Computed values

r2SCAN+rVV10 gives Cl6Cs2PbSr (#225) a CBM effective mass of 0.77 m₀.
r2SCAN predicts that Tb5DyN6 (C2/m) has a CBM effective mass of 0.18 m₀.